## InGaZnO4 [P2/m], Ga on Zn's site next to interstitial O, Ga and Zn ordered in rows, charge 0, spin 1/2, about C1 symmetry, nucleus: O with 2 Ga at 1.81 to 1.91 Å and 1 Zn at 2.13 Å, 2.09 Å from the atom with the most spin
PBEsol on HSE06 geometries results
remark: this charge is never the stable one
¹⁷O isotropic hyperfine coupling constant: -65.5 MHz
¹⁷O axial hyperfine parameter b with A∥ = a + 2b: -60.4 MHz
e²qQ/h for ¹⁷O: -4.51 MHz
spin-up minus spin-down electron count in the atom's Voronoi cell: 0.378 electrons

## alpha-quartz SiO2 [P3221], Hf on Si's site next to interstitial H, charge 0, spin 1/2, about C1 symmetry, nucleus: O with 1 Si at 1.60 Å and 1 Hf at 1.92 Å, 2.3 Å from the atom with the most spin
PBEsol on HSE06 geometries results
remark: this charge is never the stable one
¹⁷O isotropic hyperfine coupling constant: -40.2 MHz
¹⁷O axial hyperfine parameter b with A∥ = a + 2b: -7.08 MHz
e²qQ/h for ¹⁷O: -2.67 MHz
spin-up minus spin-down electron count in the atom's Voronoi cell: 0.045 electrons

## monoclinic hafnia, substitutional copper on the hafnium site (Cu_Hf), charge 0, spin 1/2, about C1 symmetry, nucleus: O with 1 Cu at 1.86 Å and 2 Hf at 2.13 to 2.17 Å, 2.77 Å from the atom with the most spin
PBEsol on HSE06 geometries results
remark: a lower, rearranged state exists
¹⁷O isotropic hyperfine coupling constant: -5.50 MHz
¹⁷O axial hyperfine parameter b with A∥ = a + 2b: -5.84 MHz
e²qQ/h for ¹⁷O: -6.83 MHz
spin-up minus spin-down electron count in the atom's Voronoi cell: 0.037 electrons

## rutile TiO2 [P42/mnm], Cu on Ti's site, charge 0, spin 3/2, about C1 symmetry, nucleus: O with 3 Ti at 1.91 to 2.00 Å, 3.54 Å from the atom with the most spin, mean of 2 alike
DFT-HSE06 results
remark: a lower, rearranged state exists
¹⁷O isotropic hyperfine coupling constant: -2.04 MHz
¹⁷O axial hyperfine parameter b with A∥ = a + 2b: -1.61 MHz
e²qQ/h for ¹⁷O: 1.82 MHz
asymmetry parameter of the electric-field-gradient (EFG) tensor: 0.84
spin-up minus spin-down electron count in the atom's Voronoi cell: 0.027 electrons
s-projected spin magnetization within the atom's PAW sphere: 0.001 electrons

## ordered Hf₀.₅Zr₀.₅O₂ [#7], substitutional copper on the hafnium site (Cu_Hf), polar orthorhombic phase, Hf and Zr in alternate (001) planes, charge +1, spin 2, about C1 symmetry, nucleus: O with 1 Cu at 1.98 Å, 2 Zr at 2.14 to 2.34 Å and 1 Hf at 2.24 Å, 1.98 Å from the atom with the most spin
DFT-HSE06 results
remark: this charge is never the stable one; a lower, rearranged state exists
¹⁷O isotropic hyperfine coupling constant: -14.4 MHz
¹⁷O axial hyperfine parameter b with A∥ = a + 2b: -8.44 MHz
e²qQ/h for ¹⁷O: -4.46 MHz
asymmetry parameter of the electric-field-gradient (EFG) tensor: 0.27
spin-up minus spin-down electron count in the atom's Voronoi cell: 0.196 electrons
s-projected spin magnetization within the atom's PAW sphere: 0.008 electrons

## β-gallium(III) oxide, silicon–oxygen complex (Si_Ga–Oᵢ), charge 0, spin 1/2, on the Ga site with 4 O at a mean 1.84 Å, about C1 symmetry, nucleus: O with 3 Ga at 1.84 to 1.93 Å, 2.18 Å from the atom with the most spin
DFT-HSE06 results
remark: this charge is never the stable one
¹⁷O isotropic hyperfine coupling constant: -36.4 MHz
¹⁷O axial hyperfine parameter b with A∥ = a + 2b: -19.7 MHz
e²qQ/h for ¹⁷O: 4.87 MHz
asymmetry parameter of the electric-field-gradient (EFG) tensor: 0.26
spin-up minus spin-down electron count in the atom's Voronoi cell: 0.107 electrons
s-projected spin magnetization within the atom's PAW sphere: 0.005 electrons

## rocksalt magnesium oxide, hydrogen–hydrogen complex (Hᵢ–Hᵢ), charge -1, spin 1/2, about D2h symmetry, nucleus: O with 6 Mg at 2.05 to 2.19 Å and 1 H at 2.21 Å, 2.21 Å from the atom with the most spin, mean of 4 alike
r²SCAN on HSE06 geometries results
remark: this charge is never the stable one; in a test radical the isotropic part was over 25% off the all-electron value
¹⁷O isotropic hyperfine coupling constant: -55.4 MHz
¹⁷O axial hyperfine parameter b with A∥ = a + 2b: -7.83 MHz

## wurtzite zinc oxide, copper–vacancy complex (Cu_Zn–v_Zn), charge -1, spin 1, about Cs symmetry, nucleus: O with 1 Cu at 1.82 Å and 2 Zn at 1.94 Å, 1.82 Å from the atom with the most spin
DD-PBE0 on HSE06 geometries results
¹⁷O isotropic hyperfine coupling constant: -17.0 MHz
¹⁷O axial hyperfine parameter b with A∥ = a + 2b: -28.2 MHz
e²qQ/h for ¹⁷O: -5.09 MHz
spin-up minus spin-down electron count in the atom's Voronoi cell: 0.408 electrons

## monoclinic zirconium dioxide, substitutional nitrogen on the oxygen site (N_O), charge +2, spin 1/2, on the O site with 3 Zr at a mean 2.09 Å, about C1 symmetry, nucleus: O with 4 Zr at 2.14 to 2.29 Å, 2.62 Å from the atom with the most spin
r²SCAN on HSE06 geometries results
remark: in a test radical the isotropic part was over 25% off the all-electron value
¹⁷O isotropic hyperfine coupling constant: -3.72 MHz
¹⁷O axial hyperfine parameter b with A∥ = a + 2b: -2.29 MHz

## zircon-type hafnium silicate, substitutional aluminum on the silicon site (Al_Si), charge +1, spin 1, about C2 symmetry, nucleus: O with 1 Al at 1.79 Å and 2 Hf at 2.19 to 2.36 Å, with the most spin, mean of 2 alike
PBEsol on HSE06 geometries results
remark: a lower, rearranged state exists; not a gapped ground state in this method
¹⁷O isotropic hyperfine coupling constant: -8.87 MHz
¹⁷O axial hyperfine parameter b with A∥ = a + 2b: -31.8 MHz
e²qQ/h for ¹⁷O: -5.91 MHz
spin-up minus spin-down electron count in the atom's Voronoi cell: 0.494 electrons

## cassiterite (tin dioxide), substitutional magnesium on the tin site (Mg_Sn), charge -1, spin 1/2, about Cs symmetry, nucleus: O with 2 Sn at 2.14 to 2.17 Å and 1 Mg at 2.20 Å, with the most spin
r²SCAN on HSE06 geometries results
remark: in a test radical the isotropic part was over 25% off the all-electron value
¹⁷O isotropic hyperfine coupling constant: -85.4 MHz
¹⁷O axial hyperfine parameter b with A∥ = a + 2b: -108 MHz

## θ-Al2O3 [C2/m], interstitial H, charge 0, spin 1/2, about Cs symmetry, nucleus: O with 3 Al at 1.76 to 1.83 Å, 2.46 Å from the atom with the most spin
DFT-HSE06 results
remark: this charge is never the stable one
¹⁷O isotropic hyperfine coupling constant: -32.5 MHz
¹⁷O axial hyperfine parameter b with A∥ = a + 2b: -6.98 MHz
e²qQ/h for ¹⁷O: 3.60 MHz
asymmetry parameter of the electric-field-gradient (EFG) tensor: 0.29
spin-up minus spin-down electron count in the atom's Voronoi cell: 0.041 electrons
s-projected spin magnetization within the atom's PAW sphere: 0.004 electrons

## Si₂N₂O (disilicon dinitride oxide) [#36], oxygen–silicon divacancy (v_O–v_Si), charge -1, spin 1/2, about C1 symmetry, nucleus: O with 2 Si at 1.61 to 1.63 Å, 2.79 Å from the atom with the most spin
DD-PBE0 on HSE06 geometries results
¹⁷O isotropic hyperfine coupling constant: 3.08 MHz
¹⁷O axial hyperfine parameter b with A∥ = a + 2b: -0.26 MHz
e²qQ/h for ¹⁷O: -5.50 MHz
spin-up minus spin-down electron count in the atom's Voronoi cell: -0.001 electrons

## bixbyite indium(III) oxide, magnesium–vacancy complex (Mg_In–v_In), charge -1, spin 1/2, on the In site with 6 O at a mean 2.18 Å and the In site with 6 O at a mean 2.19 Å, about C1 symmetry, nucleus: O with 1 O at 1.31 Å and 2 In at 2.42 to 2.49 Å, 1.31 Å from the atom with the most spin
PBEsol on HSE06 geometries results
¹⁷O isotropic hyperfine coupling constant: -23.4 MHz
¹⁷O axial hyperfine parameter b with A∥ = a + 2b: -72.1 MHz
e²qQ/h for ¹⁷O: -13.3 MHz
spin-up minus spin-down electron count in the atom's Voronoi cell: 0.428 electrons